DFT-HSE06 predicts that tavorite lithium manganese hydroxyphosphate has a sizes of the largest moments within atomic spheres (Mn) of 3.38 μB.

DFT-HSE06 gives MgFe2Mo2O8Cl2 in C2/m a sizes of the largest moments within atomic spheres (Fe) of 3.40 μB.

DFT-HSE06 gives K2CoCr4O14·2H2O in P-1 a sizes of the largest moments within atomic spheres (Co) of 2.61 μB.

DFT-HSE06 gives RbKAgF4 in Cmcm a sizes of the largest moments within atomic spheres (Ag) of 0.62 μB and a sizes of the largest moments within atomic spheres (F) of 0.12 μB.